Compound, Case, Functional, Remark, (+3/+2) charge transition level above the a-InGaZnO4 VBM [eV]
near-interface C_O in an a-Al2O3/a-InGaZnO4 stack, 0.1 Å into the a-InGaZnO4 from interface 2, TASK, one site in one model; a metastable level in HSE06; the glass itself may hold the carrier; includes a wider rearrangement of the stack; an unsure charge correction; its depth differs with its charge; the same calculation in HSE06 missed its lab check, 2.03